DFT results

a-Si3N4, reaction Si-N + H2 → Si-H + H-N of one molecule with one Si-N bond, single typical site: bond length 1.74 Å, Si under attack with 4 N neighbors, departing N with 3 Si neighbors and angles to the bond of 109° and 130° | r2SCAN on r2SCAN+rVV10 geometries (remark: barely checked against measurements; a learned potential made the glass; probably about 0.2 eV too low, to judge by coupled cluster on molecules; the attacked bond doesn't fully break) | relative TS energy ΔE_TS (w.r.t. the gas-phase reactant and guest-free glass): 2.31 eV | energy barrier relative to the most stable pre-reaction complex at the bond: 1.51 eV
InGaZnO4 [P2/m, #10], Rh_Ga, cation-ordered cell, M = 1 μB at charge +1, M = 2 μB at charge 0 | DD-r2SCAN | charge-state transition level (+1/0) referenced to the VBM: 1.87 eV | charge-state transition level (+1/0) under the CBM: 2.21 eV
a-HfO2 slab with 6.7 surface OH per nm², methoxytrimethylsilane adsorbed, supercell area of 1.19 nm² | r2SCAN+rVV10 (remark: not checked against measurements; one patch of a glass that a learned potential made) | E_ads of the molecule (negative = bound): -1.28 eV
HfZrO4 [Pc, #7], (V_Hf–H_i) defect complex, alloy with ordered site occupancies, energetically preferred defect structure taken separately for each charge | HSE06 (remark: not checked against measurements) | lowest principal elastic dipole moment at charge -1 and E_F = E_v (positive sign: defect expands the lattice): -2.1 eV | intermediate principal value of the elastic dipole tensor (positive = expansive) for charge state -1, Fermi level at the VBM: 7.8 eV | largest principal value of the elastic dipole tensor in charge state -1 with the Fermi level at the VBM (positive for lattice expansion): 14.6 eV
gaseous Ni(CO)(N2), name: carbonyl(dinitrogen)nickel | ωB97M-V//ωB97X-D3(BJ) (remark: not checked against measurements; unsure, as CCSD(T) disagrees; the double hybrid and the other functionals disagree) | ionization energy without geometry relaxation: 7.30 eV | adiabatic IP: 7.02 eV
gaseous [V(NEtMe)4]2 | PBE0-D3(BJ) (remark: a ground state's spin is unsure) | electric dipole moment: 0.08 D | energy of the highest-lying occupied molecular orbital: -5.58 eV | calculated energy difference between the LUMO and the HOMO: 4.88 eV | zero-point vibrational energy (ZPVE): 2322.5 kJ/mol | S° at T = 298 K: 1188 J/(mol K) | strongest infrared absorption peak, harmonic wavenumber: 1020 cm^-1
O atom transfer from adsorbed MoOI2 to the Si-terminated Mo3Si(110) surface, leaving MoI2* | harmonic transition-state theory on RPBE//rev-vdW-DF2 (remark: the saddle has no imaginary mode on a rigid slab) | log10(k_f/s⁻¹) at 200 °C: 3.6 | log10(k_f/s⁻¹) at 300 °C: 5.1 | log10(k_f/s⁻¹) at 400 °C: 6.2 | lg(k_rev/s⁻¹) at 300 °C, site-normalised, unit coverages: 6.4
Mo(110) with an ordered (2×1) O adlayer in triply coordinated sites at θ = 1/2, reaction N2H4 → NHNH2* + H* (dissociative adsorption), surface supercell of 1.12 nm² | transition-state theory on RPBE//r2SCAN+rVV10 (remark: r2SCAN+rVV10 missed its lab check on barriers) | log10 of the rate constant in s⁻¹ from the adsorbed state at 100 °C: 6.2 | log10 of the rate constant in s⁻¹ from the adsorbed state at 200 °C: 7.6 | log10 of the rate constant in s⁻¹ from the adsorbed state at 300 °C: 8.6 | log10 of the rate constant in s⁻¹ from the adsorbed state at 400 °C: 9.2